## Hf₀.₅Zr₀.₅O₂:Ti (Pca2₁, Ti on 6.25% of cation sites), (001) film at +1% biaxial strain, one quasi-random Hf15Zr15Ti2O64 cell, uniform polarization reversal through the tetragonal structure
DFT-LDA results
remark: not checked against measurements; the tetragonal structure is distorted
energy difference between the reversed and initial states at fixed dopant positions: 2.1 meV per formula unit
spontaneous polarization P_s (half the switched charge along c): 53.6 μC cm⁻²

## Fe_W–V_Se complex in free-standing monolayer 2H-WSe₂
rev-vdW-DF2 results
remark: its spin or shape changed in this method; such values missed their lab check
charge-state transition level (+/0) referenced to the VBM: -0.03 eV
charge-state transition level (+/0) under the CBM: 1.63 eV
(+1/0) charge transition level relative to the vacuum level: -5.34 eV
charge-state transition level (0/-) referenced to the VBM: 1.26 eV
charge-state transition level (0/-) under the CBM: 0.34 eV
(0/-1) charge transition level relative to the vacuum level: -4.05 eV

## unbroken, regular Zn-O bond in the vicinity of the a-SiO₂-on-a-InGaZnO₄ interface (model no. 2), 0.1 Å into the amorphous SiO2 from interface 1, total charge 0, reaction: Zn-O + H2 → Zn-H + H-O
r²SCAN results
remark: one path at one site in one model; may include a change elsewhere in the stack; not checked against measurements
E_a,fwd: 1.46 eV
reverse barrier: 1.29 eV
ΔE_rxn: 0.17 eV

## the reaction Al(CH3CH(CH2)CH3)3* → Al(CH3CH(CH2)CH3)2* + CH3CH(CH2)CH3* on Al-terminated θ-CuAl2(001) precovered with 1.1 acac per nm², 1.83 nm² cell, acac: acetylacetonate
rev-vdW-DF2 results
remark: this method missed its lab check on clean surfaces' barriers; the surface itself rearranges; the barrier may be too high, as the path starts above the reactants' lowest state; the layer rearranges into a higher form than its reference, and a lower one may exist
forward barrier E_a,fwd, referenced to the adsorbed reactant: 0.52 eV

## clean Cu(110), reaction aniline → NHPh* + H* (by N-H scission), 1.08 nm² cell
optB88-vdW//r2SCAN+rVV10 results
remark: not checked against measurements
reaction energy from the separated reactants to the adsorbed products, with the surface annealed: -0.92 eV

## surface-bound IrO(hfacac) on Ir(111), hfac: hexafluoroacetylacetonate
rev-vdW-DF2 results
remark: this method missed its lab check
formation energy referenced to solid Ir and gas-phase H₂O, CH₄, HF and H₂: 10.40 eV

## BC₃Lu₃ in Cmcm, r2SCAN structure, axes a < b < c
HSE results
⟨v_F⟩: 4.73 ×10⁵ m/s

## Si-Si oxidation by H₂O₂(aq) at Si(OH)F-Si (edge of H-passivated Si10 cage, Si(100) cluster model), 3 further explicit waters, etchant at 1 mol/L, multistep oxidation
LC-ωPBE-D3(BJ)/SMD//B3LYP-D4 results
remark: this method missed its lab check; in ωB97M-V/SMD it lies below a neighboring minimum, so is no barrier from that side
Gibbs free energy of the first transition state (Si-O bond formation and H transfer) relative to the separated reactants at 25 °C: 43.3 kJ/mol

## diamond cubic elemental silicon in Fd-3m, substitutional Mo atom, charge -1, spin 1/2, about D2d symmetry, nucleus: Si with 4 Si at 2.35 to 2.36 Å, 7.71 Å from the atom with the most spin, mean of 4 alike
PBEsol on HSE06 geometries results
net spin within the atom's Voronoi cell: 0.002 electrons

## clean TiN(100), reaction Mo(NtBu)2(NMe2)2 → Mo(NtBu)2(NMe2)* + NMe2* (Mo(NtBu)2(NMe2)2 = bis(tert-butylimido)bis(dimethylamido)molybdenum) at a full inhibitor layer of 3-hexyne (bound by hexyne → C6H9* + ½ H2; 2.8 per nm²), 1.78 nm² cell
rev-vdW-DF2//r2SCAN+rVV10 results
remark: not checked against measurements; a product has no bond to the surface, and might desorb; other bonds change too; the inhibitors move aside, over an unknown barrier
energy of the adsorbed products relative to the separated reactants: 0.72 eV

## gaseous Ge(SiH3), name: (silyl)germanium
ωB97X-D3(BJ) results
ZPVE: 0.648 eV
smallest harmonic wavenumber: 294 cm^-1
maximum harmonic wavenumber ν̃_max: 2218 cm^-1

## amorphous Al2O3 with 7.2 OH per nm², reaction [C6H6N]* + Ru(tmm)(CO)3 → [C6H6N]Ru(tmm)(CO)2* + CO (Ru(tmm)(CO)3 = tricarbonyl(trimethylenemethane)ruthenium) at a full inhibitor layer of aniline (bound by aniline + OH* → C6H6N* + H2O; 4.5 per nm²), 1.11 nm² cell, gas at 10 Pa
transition-state theory on ωB97M-V//r2SCAN+rVV10 results
remark: not checked against measurements; from a constrained structure, not a true saddle; one patch of a glass that a learned potential made; the slab has a lower form; with estimated vibrations
log10 of the rate constant from the adsorbed state in s⁻¹ at 250 °C: -56.0

## 4H-carborundum in P6₃mc, Ti interstitial, 4H polytype, charge 0, spin 1, about Cs symmetry, nucleus: Si with 4 C at 1.80 to 1.98 Å and 1 Ti at 2.20 Å, 2.2 Å from the atom with the most spin
PBEsol on HSE06 geometries results
remark: the ground state is unsure; the isotropic part lacks core polarization
²⁹Si Fermi contact term: 6.56 MHz
²⁹Si anisotropic hyperfine parameter b (with A∥ = a + 2b): -0.70 MHz

## the gas-phase dissociative electron attachment e⁻ + TiCp(OH) → TiCp + OH⁻
B2GP-PLYP-D3(BJ)//ωB97X-D3(BJ) results
remark: not checked against measurements; a ground state's spin is unsure
thermochemical reaction threshold ΔE(0 K): 3.79 eV

## bare amorphous InGaZnO4, surface O atom (bonded to Ga and In, and to Al of the adsorbate; 0.1 Å below the adsorbate-free surface's top heavy atom) beside intact adsorbed AlMe3, coverage 0.86 per nm²
HSE06 ΔSCF on r2SCAN+rVV10 geometries results
remark: its lab check passed, but had no case like this; one small patch, and a learned potential made the glass; at best metastable, as a reacted form is lower
O 1s core ionization energy (relative to the vacuum level of the surface with no adsorbate, calibrated using one experimental peak): 536.55 eV
O 1s chemical shift referenced to the substrate's own O 1s line: 0.50 eV

## a-InGaZnO (In:Ga:Zn = 1:3:2), Ga atom (bonded to 5 O; to 6 O without the defect; 2.77 Å from the defect) at an O vacancy holding two H (charge +2; as one H on metal and a hydroxyl; the missing O was bonded to 1 In, 1 Ga and 2 Zn; nearest metals Ga at 1.7 Å, Zn at 2.1 Å, Zn at 2.3 Å, In at 2.8 Å and Ga at 3.5 Å)
r²SCAN results
remark: such values missed their lab check; a learned potential made the glass
NQCC C_Q for Ga-71: 13.4 MHz
EFG asymmetry parameter η: 0.77